Calculated properties

Crystal, Space group, Case, Theory, Excess energy per unit surface area vs. the bulk and free H₂ molecules [J/m²]
GeSi, "Pmna, orthorhombic", "(100)-oriented surface, 7.9 Å film, hydrogen-capped", PET-OMAD-S (machine-learned potential), 0.226
diamond-cubic Ge, Fd-3m, "(110) surface, 6.0 Å film, hydrogen-capped", MACE-MPA-0 (machine-learned potential), 0.368